DFT results

DFT (PBEsol) run on Ba2SrH3O3Br3 (space group R3) finished: bulk modulus = 34 GPa